According to r2SCAN on r2SCAN+rVV10 geometries, a C atom (in C2H6Ga; bonded to 3 H and Ga; one of 2 alike) of the adsorbed product of the step Si-H* + GaMe3 → Si-GaMe2* + CH4 on Si0.5Ge0.5(100)-(2×1), with one H on each dimer atom (coverage 0.82 per nm²) (remark: one random arrangement of the alloy; the product may have lower forms) has a Bader charge on C in the ground state of -0.41 e, a C Bader charge (core-hole state, incl. hole charge) of -1.24 e and a screening electrons gained by the adsorbate with the core hole (Bader count, which overstates charge transfer) of 0.36.

According to RPBE//rev-vdW-DF2, the reaction Al(dmap)I* → Al(dmap)* + I* on Al/Cu-terminated θ-CuAl2(101) (dmap: 1-dimethylamino-2-propoxide) (remark: this method puts whole depositions too far uphill) has a reaction energy with each species adsorbed separately of -0.05 eV.

At the r2SCAN on HSE06 geometries level, N substituting for O complexed with N substituting for O in ferroelectric orthorhombic HfO2 (charge +1, spin 1/2, on the O site with 3 Hf at a mean 2.10 Å and the O site with 3 Hf at a mean 2.10 Å, about C1 symmetry, nucleus: O with 4 Hf at 2.11 to 2.25 Å, 3.14 Å from the atom with the most spin) (remark: the electron may be partly the host's own) shows an electric quadrupole interaction constant eQV_zz/h of O-17 of -0.93 MHz and a ∫(ρ↑ − ρ↓) dV over the atom's Voronoi cell of 0.007 electrons.

According to ωB97X-D3(BJ), the gas-phase ligand-exchange reaction PtHCl(CO)2 + SiH4 → PtH2(CO)2 + SiH3Cl has an interatomic distance R(Pt-H) of the newly created bond in the first product of 1.60 Å, a first-product Mayer bond order for the newly created Pt–H bond of 0.85, a Hirshfeld atomic charge of platinum in product 1 of 0.11 e, a r(Si–Cl) for the bond formed in the second product of 2.05 Å, a Mayer bond order of the new Si-Cl bond in the second product of 1.13 and a q_Hirshfeld(Si) in product 2 of 0.34 e.